## CsKAgAuCl₆ (F4̄3m, No. 216)
optB88-vdW results
DOS within ~0.2 eV of E_F: 0.237 states/eV per atom

## cubic perovskite PbGeO₃
DFT-LDA results
remark: doubtful
DOS within ~0.2 eV of E_F: 0.015 states/eV per atom

## WMoN₂ (Pmm2, No. 25), applied [001]–[100] shear of +3%
DFT (PBEsol) results
DOS within ~0.2 eV of E_F: 0.515 states/eV per atom
strain energy: 6.582 meV atom⁻¹
shear stress: 6.988 GPa

## TaNbC₂ (R3̄m, No. 166)
DFT-LDA results
DOS within ~0.2 eV of E_F: 0.325 states/eV per atom
Fermi-surface average of v_F: 7.621 10⁵ m/s

## TaNb₂CN₂ (C2, No. 5), biaxial ε_∥ = +3.6%, (100) plane
SCAN results
remark: doubtful: the k-mesh, or the interpolation on it, may be too coarse
DOS within ~0.2 eV of E_F: 0.432 states/eV per atom

## Co₂FeMg (Fm3̄m, No. 225)
LDA (VWN) results
DOS within ~0.2 eV of E_F: 0.756 states/eV per atom
Fermi-surface average of v_F: 2.439 10⁵ m/s
spin polarization around the Fermi energy: -47.57 %
largest local spin magnetic moment μ_spin: 2.595 μB

## Mn3PtRu2Sb3 (P3m1)
DFT (PBEsol) results
DOS within ~0.2 eV of E_F: 0.678 states/eV per atom
spin polarization around the Fermi energy: -1.60 %
largest local spin magnetic moment μ_spin: 3.504 μB

## VHfSSe₃ (P3m1, No. 156), -2% strain applied along the [112̄0] axis
PBE+D3(BJ) results
DOS within ~0.2 eV of E_F: 0.320 states/eV per atom
spin polarization around the Fermi energy: 50.39 %
largest local spin magnetic moment μ_spin: 1.126 μB
strain energy: 3.026 meV atom⁻¹
uniaxial stress (tension positive): -2.192 GPa

## CuAl₃ (R3̄m, No. 166)
rSCAN results
DOS within ~0.2 eV of E_F: 0.392 states/eV per atom

## W4MoCAs4 (P3m1)
SCAN results
DOS within ~0.2 eV of E_F: 0.379 states/eV per atom

## Au2In3Sb (R3m), -2.25% biaxial strain in the (0001) plane
SCAN results
DOS within ~0.2 eV of E_F: 0.342 states/eV per atom

## rock-salt TiC (Fm-3m)
DFT (PBEsol) results
DOS within ~0.2 eV of E_F: 0.151 states/eV per atom
Fermi-surface average of v_F: 5.609 10⁵ m/s

## RhGe (Pnma, No. 62), +2.4% axial strain along [100] at fixed cross-section
DFT (PBEsol) results
DOS within ~0.2 eV of E_F: 0.463 states/eV per atom
strain energy: 8.171 meV atom⁻¹
uniaxial stress (tension positive): 7.303 GPa

## NiCuAl (P3m1, No. 156)
DFT-LDA results
DOS within ~0.2 eV of E_F: 0.450 states/eV per atom

## Mg₂SnHgO₄ (R3m, No. 160)
DFT-LDA results
DOS within ~0.2 eV of E_F: 0.047 states/eV per atom

## CuSn (P6/mmm), +2.4% biaxial strain in the (0001) plane
RPBE results
DOS within ~0.2 eV of E_F: 0.435 states/eV per atom
strain energy: 5.892 meV atom⁻¹
half-trace of the in-plane stress tensor (compression negative): 1.665 GPa

## HfSi (Cmmm, No. 65)
rSCAN results
DOS within ~0.2 eV of E_F: 0.391 states/eV per atom

## Pt₅TlAs (P4/mmm, No. 123)
AM05 results
DOS within ~0.2 eV of E_F: 0.174 states/eV per atom

## Ti2Nb3N5 (C2/m), -1% uniaxial strain along [100]
r2SCAN meta-GGA results
DOS within ~0.2 eV of E_F: 0.419 states/eV per atom
strain energy: 0.903 meV atom⁻¹
uniaxial stress (tension positive): -2.484 GPa

## Fe₂Co₃Ni₃ (Pmmm, No. 47), biaxial ε_∥ = +3%, (001) plane
DFT (PBE) results
DOS within ~0.2 eV of E_F: 0.837 states/eV per atom
spin polarization around the Fermi energy: -62.42 %
largest local spin magnetic moment μ_spin: 2.772 μB
strain energy: 14.56 meV atom⁻¹
half-trace of the in-plane stress tensor (compression negative): 6.482 GPa

## Zn₃Ag₅ (Pm, No. 6)
DFT (PBE) results
DOS within ~0.2 eV of E_F: 0.285 states/eV per atom

## hexagonal MnNiGe (P6₃/mmc, No. 194)
DFT (PBE) results
DOS within ~0.2 eV of E_F: 0.709 states/eV per atom
spin polarization around the Fermi energy: -19.56 %
largest local spin magnetic moment μ_spin: 2.911 μB

## PtPb₄ (P4/nbm, No. 125)
DFT (PBEsol) results
DOS within ~0.2 eV of E_F: 0.504 states/eV per atom

## TiWRh₃Co₃ (P4̄m2, No. 115)
DFT (PBE) results
DOS within ~0.2 eV of E_F: 0.778 states/eV per atom